formula  symmetry  system  theory  remark  result  experiment
Zr₂In₂CN₃  P4/mmm  -  DFT-PBEsol  -  average DOS within approximately ±0.4 eV of the Fermi level 0.175 states/eV per atom  -
Na3SbS4  I-43m  (001) surface, 7.1 Å film  DFT (LDA)  -  ionization potential 6.32 eV  -
InGa₂P₃(010) surface  Imm2  5.9 Å slab  DFT-PBE  -  ionization potential 5.30 eV  -
GaAl₄P₅(100) surface  Imm2  5.8 Å slab  DFT (LDA)  -  E_vac − E_CBM 5.36 eV  -
Sr  -  slab model of the (101̄0) surface, thickness ≈ 11 Å  DFT (r2SCAN)  doubtful: the average over energy may be far from the value at the Fermi level itself, and can even change the other way  average DOS within approximately ±0.2 eV of the Fermi level 1.423 states/eV per atom  -
rock-salt InN(001) surface  -  7.0 Å slab  rev-vdW-DF2  doubtful: it includes the strain energy of another functional's geometry  surface formation energy 0.94 J/m2  -
LiFeP  P4/nmm  copper at the lithium position, 12.5% Cu doping  DFT (r2SCAN)  -  lattice constant a 3.662 Å; lattice constant c 5.743 Å; mean distance between the dopant and its 9 nearest neighbours 2.704 Å; relative change in volume per atom -2.159 %  -
InAl₂N₃(112̄0) surface  P3m1  9.8 Å slab  optB86b-vdW  -  E_vac − E_CBM 4.31 eV  -
ZnAl₂  P3̄m1  cadmium at the aluminum position (next to 12 Al), 1/16 substitution  DFT (LDA)  doubtful: it includes the strain energy of another functional's geometry  substitution energy 0.51 eV  -
InGa₃N₄  P6₃mc  neutral gallium self-interstitial, periodic cell with 48 atoms  DFT-PBEsol  doubtful  net spin magnetisation per cell 0.481 Bohr magnetons; largest atomic spin magnetic moment 0.041 Bohr magnetons  -
TaFeSb  I4̄m2  neutral tantalum antisite on the iron site, -0.5% biaxial strain in the (001) plane of the ordered structure, 24-atom supercell  TPSS  doubtful: the moment doesn't fit the electron count, so bands are partly filled on this k-mesh  net spin magnetisation per cell 1.222 Bohr magnetons; largest atomic spin magnetic moment 0.290 Bohr magnetons  -
Hf₅ZrN₆(100) surface  C2/m  20.3 Å slab  DFT-PBEsol  -  average DOS within approximately ±0.2 eV of the Fermi level 0.314 states/eV per atom  -
Rb2KAsF6  Fm-3m  -  DFT (r2SCAN)  -  atomic volume 18.7 Å³/atom  -
Al₂PAs  R3m  -  PW91  -  electron effective mass m* 0.32 m_e  -
TiMo₂CrB₄  Amm2  -  hybrid DFT (HSE06)  -  largest atomic spin magnetic moment 2.073 Bohr magnetons  -
PbSb₂O₃S₃  Cm  neutral vacant oxygen site (site 1 of 2), 27-atom supercell, referenced to the pure elements  DFT-PBEsol  -  ΔEf 2.71 eV  -
NiPS₃  C2/m  neutral vacant phosphorus site, 30-atom supercell, referenced to the pure elements  DFT (LDA)  doubtful: it includes the strain energy of another functional's geometry  ΔEf 0.03 eV  -
KLaTi₂O₆(100) surface  I4̄2m  5.5 Å slab  DFT-PBEsol  -  E_vac − E_CBM 2.03 eV  -
α-PtO₂  P3̄m1  free-standing 2D crystal, thickness of 4 layers  DFT (LDA)  -  ionization potential 7.04 eV  -
Sb₄Te₃S₃  -  free-standing 2D crystal  DFT (LDA)  -  formation enthalpy -0.10 eV atom⁻¹  -
Sb₂SeTe₂  C2/m  chlorine at the tellurium position (6-fold site), 1/12 substitution  PBE+D3(BJ)  -  substitution energy -0.43 eV  -
MgY  P6̄m2  neutral vacant yttrium site (next to 3 Mg and 9 Y), Mg-rich limit, 24-atom supercell  DFT-PBEsol  -  ΔEf 1.05 eV  -
CdZn₃O₄  P3m1  neutral vacant cadmium site (site 2 of 2), 48-atom supercell, referenced to the pure elements  SevenNet-0 (machine-learned potential)  -  ΔEf 4.19 eV  -
BiSbBr₆  C2  free-standing 2D crystal, thickness of 2 layers  PET-MAD-S 1.6+D3(BJ) (machine-learned potential)  -  energy of cleavage 0.20 J/m2  -
ZrTaSi4  F222  -  DFT-PBEsol  -  lattice constant a 4.927 Å; unit cell dimension b 8.442 Å; lattice constant c 8.751 Å; mass density 7.016 g/cm^3; mean nearest-neighbour distance 2.586 Å; avg. distance from Ta to its 10 NNs 2.754 Å  -
SnTe5  -  sheet  hybrid DFT (HSE06)  -  computed VBM–CBM gap 0.00 eV  -
HfSnO4  Cmmm  (100) surface, 13.4 Å film  DFT-PBE  -  E_vac − E_CBM 6.27 eV  -
RuNiSi₂(110) surface  P4/mmm  6.2 Å slab  AM05  doubtful: it includes the strain energy of another functional's geometry  surface formation energy 1.48 J/m2  -
AgAl₃(100) surface  C2/m  4.8 Å slab  DFT-PBE  -  mean nearest-neighbour distance 2.783 Å; height difference between the highest and lowest nuclei in the film 2.594 Å; shortest interatomic distance 2.780 Å  -
NaCl-type LiI(110) surface  -  17.0 Å slab  DFT-PBE  -  ionization potential 5.91 eV  LiI (Fm-3m): ionisation energy 7.3 eV (photoemission threshold)
L12 Ni₃Ga(111) surface  -  6.1 Å slab  DFT-PBEsol  -  mean nearest-neighbour distance 2.453 Å; height difference between the highest and lowest nuclei in the film 4.230 Å; shortest interatomic distance 2.443 Å  -
BiSbOS₂  -  free-standing 2D crystal  DFT-PBEsol  doubtful  ionization potential 4.88 eV  -